Simulation summary

| Crystal | Space group | Case | Functional | Remark | Result |
|---|---|---|---|---|---|
| InB5N4P2 | Cm | - | rev-vdW-DF2 | - | formation energy per atom -0.22 eV per atom |
| GdOI | Fddd | - | PBE+U | - | formation energy per atom -2.54 eV per atom |
| ReAsBr | P-6m2 | with the lattice vectors of RePBr | DFT (r2SCAN) | - | D(E) averaged from about 0.2 eV below to about 0.2 eV above EF 0.773 states/eV per atom; spin polarization ratio near the Fermi energy 56.55 %; largest atomic spin magnetic moment 2.046 μ_B |
| Cs2K3NaO2Te | P-4m2 | - | DFT (PBEsol) | - | wavenumber of the lowest-lying optical phonon at the Brillouin zone centre (negative if imaginary) -38.15 1/cm |
| GeC5Si2 | Cm | - | DFT (PBE) | - | volume 9.6 Å³ per atom |
| V4GeS8 | F-43m | - | RPBE | doubtful: it includes the strain energy of another functional's geometry | formation energy per atom -0.76 eV per atom |
| PdNi3Ge4 | Pm | -1.6% uniaxial strain parallel to [100] | revPBE | - | volume 14.8 Å³ per atom |
| Ta2NbCrN4 | P3m1 | +2.4% biaxial strain in the (0001) plane | AM05 | doubtful | theoretical bandgap 0.00 eV |
| Co2Cu | P4/mmm | - | LDA (VWN) | - | D(E) averaged from about 0.2 eV below to about 0.2 eV above EF 1.505 states/eV per atom; mean Fermi velocity ⟨vF⟩ 2.294 10⁵ m/s; spin polarization ratio near the Fermi energy -80.97 %; largest atomic spin magnetic moment 1.738 μ_B |
| Zn2PBr | - | sheet, -0.75% uniaxial strain along a shortest lattice vector | DFT (PBEsol) | doubtful | conduction band minimum below the vacuum level 4.03 eV |
| ordered Sn0.5Si0.5O2 | P21 | +1.5% uniaxial strain parallel to [001] | DFT (PBEsol) | - | unit-cell parameter a 5.257 Å; lattice parameter b 8.859 Å; c 5.373 Å; crystallographic density Dx 3.211 g/cm^3; average nearest-neighbour interatomic distance 1.677 Å; minimum first-shell distance around O 1.614 Å |
| RbW2O6 | Fm-3m | - | DFT (PBEsol) | - | volume 13.0 Å³ per atom |
| AgIn3 | I4/mmm | under biaxial strain of +2% in the (001) plane, other dimensions fixed | DFT (LDA) | - | D(E) averaged from about 0.2 eV below to about 0.2 eV above EF 0.417 states/eV per atom; mean Fermi velocity ⟨vF⟩ 12.56 10⁵ m/s; E(ε) − E(0) 7.479 meV per atom; mean biaxial stress (tension positive) 2.501 GPa |
| InGa2AlO6 | R3 | - | r2SCAN+D4 | - | theoretical bandgap 3.42 eV |
| ordered SnS1.25Se0.75 | - | free-standing 2D crystal, +1% in-plane uniaxial strain perpendicular to the shortest lattice vector | SCAN | doubtful | conduction band minimum below the vacuum level 5.08 eV |
| β-trisilicon tetranitride | - | initialized in the P63/m phase | PBE+D3 | doubtful: it includes the strain energy of another functional's geometry | E − E(P31c) -2.64 meV per atom |